{"formula": "gas-phase reaction HfCl4 + C6H5OH → Hf(OC6H5)Cl3 + HCl", "case": "second reactant: a molecular model of a phenolic hydroxyl; surface modeled: an oxidised carbon mask, or a resist", "xc": "PW6B95-D3(BJ)//ωB97X-D3(BJ)", "remark": "not checked against measurements", "activation enthalpy at 298 K (from separated reactants, singlet path) [kJ/mol]": 10.7}
{"formula": "gas-phase reaction TeH(vinyl) → Te + C2H4", "xc": "CCSD(T)//PBE0-D3(BJ)", "remark": "not checked against measurements; the products need a change of spin", "activation enthalpy at 298 K (one step) [kJ/mol]": 128.8}
{"formula": "the gas-phase reaction TiCl4 + H2S → TiCl3(SH) + HCl", "xc": "ωB97M-V//PBE0-D3(BJ)", "remark": "not checked against measurements; the barrier from the reactants' complex may be much higher", "activation enthalpy at 298 K (one step, from separated reactants) [kJ/mol]": 91.8, "Gibbs energy of activation at 298 K and 1 bar (one step, from separated reactants) [kJ/mol]": 131, "Gibbs energy of activation at 500 K and 1 bar (one step, from separated reactants) [kJ/mol]": 159, "Gibbs energy of activation at 700 K and 1 bar (one step, from separated reactants) [kJ/mol]": 186}
{"formula": "gas-phase reaction Al(CH3)3 + Si(NH2)(OSiH3)3 → Al(NHSi(OSiH3)3)(CH3)2 + CH4", "case": "second reactant: a molecular model of an amino group on oxide; surface modeled: silicon oxynitride", "xc": "PW6B95-D3(BJ)//ωB97X-D3(BJ)", "remark": "not checked against measurements", "activation enthalpy at 298 K (from separated reactants, singlet path) [kJ/mol]": -1.5}
{"formula": "gas-phase reaction As(OiPr)3 + H2O → As(OH)(OiPr)2 + iPrOH", "xc": "ωB97M-V//PBE0-D3(BJ)", "remark": "not checked against measurements; the barrier from the reactants' complex may be much higher", "activation enthalpy at 298 K (one step, from separated reactants) [kJ/mol]": 95.0, "Gibbs energy of activation at 298 K and 1 bar (one step, from separated reactants) [kJ/mol]": 144, "Gibbs energy of activation at 500 K and 1 bar (one step, from separated reactants) [kJ/mol]": 178, "Gibbs energy of activation at 700 K and 1 bar (one step, from separated reactants) [kJ/mol]": 211}
{"formula": "gas-phase silylation reaction MoCl4 + SiH2Cl2 → Mo(SiHCl2)Cl3 + HCl", "xc": "CCSD(T)//ωB97X-D3(BJ) (ωB97X-V for some structures)", "remark": "not checked against measurements; its basis overbinds saddles with such heavy atoms, so the barrier is probably too low", "activation enthalpy at 298 K (from separated reactants, triplet path) [kJ/mol]": 140.9}
{"formula": "gas-phase reaction Al(CH3CH(CH2)CH3)I2 → AlHI2 + CH3C(CH2)CH3", "xc": "CCSD(T)//PBE0-D3(BJ)", "remark": "the same calculation in ωB97M-V missed its lab check on main-group barriers", "activation enthalpy at 298 K (one step) [kJ/mol]": 114.3}
{"formula": "gas-phase reaction Hf(CH3O)(MeCp)2(CH3) → Hf(HCHO)(MeCp)2 + CH4", "xc": "optB88-vdW//PBE0-D3(BJ)", "remark": "the same calculation in ωB97M-V missed its lab check on main-group barriers", "activation enthalpy at 298 K (one step) [kJ/mol]": 142.5}
{"formula": "the gas-phase protolysis RuOF4 + HCl → RuOClF3 + HF", "xc": "PBE0-D3(BJ)//ωB97X-D3(BJ)", "remark": "the same calculation in ωB97M-V missed its lab check on activation energies; part of the path wasn't followed, so the barrier may be higher", "activation enthalpy at 298 K (from separated reactants, singlet path) [kJ/mol]": 33.8}
{"formula": "gas-phase reaction As(NHMe)3 → AsH(NHMe)2 + HN=CH2", "xc": "ωB97M(2)//PBE0-D3(BJ)", "remark": "not checked against measurements", "activation enthalpy at 298 K (one step) [kJ/mol]": 226.3}
{"formula": "the gas-phase ligand exchange NbCl5 + SiH3N(CH3)2 → Nb(N(CH3)2)Cl4 + SiH3Cl", "xc": "ωB97M-V//ωB97X-D3(BJ)", "remark": "not checked against measurements", "activation enthalpy at 298 K (from separated reactants, singlet path) [kJ/mol]": 11.0}
{"formula": "the gas-phase reaction HfCl3(O2CH) → HfHCl3 + CO2", "xc": "ωB97M-V//PBE0-D3(BJ) in PySCF", "remark": "not checked against measurements; the saddle lies below the separated products", "activation enthalpy at 298 K (one step) [kJ/mol]": 180.0}